Calculated properties

Calculations on n-type carriers in orthorhombic Cu₂GeSe₃ with r2SCAN with spin–orbit coupling (remark: The undoped crystal's own electrons and holes change the coefficient by 10 μV/K or more up to 10²⁰ per cm³ at 300 K, up to 10²⁰ at 600 K and up to 10²¹ at 900 K, and the second set's often at heavier doping and lower temperature too. Those values, of which some even have their sign reversed, hang on the overlap, and on giving electrons and holes the same relaxation time. r2SCAN can close a real gap) yield a Seebeck coefficient α for a doping density of 1e+18/cm³ at 300 K of 3 uV/K, a Seebeck coefficient α for a doping density of 1e+19/cm³ at 300 K of 2 uV/K, a Seebeck coefficient α for a doping density of 1e+20/cm³ at 300 K of -3 uV/K and a Seebeck coefficient α for a doping density of 1e+21/cm³ at 300 K of -25 uV/K.
With r2SCAN with spin–orbit coupling, we obtain for electrons in CaNbO4 (space group P-1) a Seebeck coefficient α for a doping density of 1e+18/cm³ at 300 K of -683 uV/K, a Seebeck coefficient α for a doping density of 1e+19/cm³ at 300 K of -485 uV/K, a Seebeck coefficient α for a doping density of 1e+20/cm³ at 300 K of -289 uV/K and a Seebeck coefficient α for a doping density of 1e+21/cm³ at 300 K of -108 uV/K.
With r2SCAN with spin–orbit coupling, we obtain for p-type conduction in intermetallic BaAgBi (space group #194) (remark: The undoped crystal's own electrons and holes change the coefficient by 10 μV/K or more up to 10¹⁹ per cm³ at 300 K, up to 10¹⁹ at 600 K and up to 10²⁰ at 900 K, and the second set's often at heavier doping and lower temperature too. Those values, of which some even have their sign reversed, hang on the overlap, and on giving electrons and holes the same relaxation time. r2SCAN can close a real gap) a Seebeck coefficient α for a doping density of 1e+18/cm³ at 300 K of -13 uV/K, a Seebeck coefficient α for a doping density of 1e+19/cm³ at 300 K of 51 uV/K and a Seebeck coefficient α for a doping density of 1e+20/cm³ at 300 K of 38 uV/K.
With r2SCAN with spin–orbit coupling, we obtain for p-type conduction in niobium phosphide (NbP) (space group #109) (remark: The undoped crystal's own electrons and holes change the coefficient by 10 μV/K or more up to 10²⁰ per cm³ at 300 K, up to 10²⁰ at 600 K and up to 10²¹ at 900 K, and the second set's often at heavier doping and lower temperature too. Those values, of which some even have their sign reversed, hang on the overlap, and on giving electrons and holes the same relaxation time. r2SCAN can close a real gap. HSE06 gives these bands no gap) a Seebeck coefficient α for a doping density of 1e+18/cm³ at 300 K of -25 uV/K, a Seebeck coefficient α for a doping density of 1e+19/cm³ at 300 K of -21 uV/K, a Seebeck coefficient α for a doping density of 1e+20/cm³ at 300 K of 34 uV/K and a Seebeck coefficient α for a doping density of 1e+21/cm³ at 300 K of 33 uV/K.